Computed values

1. TaB2 (P6/mmm), V_B–C complex, C in 3-fold B coordination: DFT-r2SCAN (remark: not checked against measurements; the real crystal is probably full of vacancies, unlike this ideal one) ZPE-uncorrected E_bind(C_i–vacancy) with attraction taken as positive 2.21 eV, ZPE-corrected binding energy of interstitial carbon to the vacancy (positive for attraction) 2.26 eV
2. ZrSi2 (Cmcm), C trapped at a vacancy of Zr, C next to 3 Si and 1 Zr: PBEsol on rescaled r²SCAN geometries (remark: not checked against measurements) ZPE-uncorrected E_bind(C_i–vacancy) with attraction taken as positive 1.11 eV, vacancy trap binding energy for the carbon interstitial (attraction positive, r2SCAN ZPVE included) 1.12 eV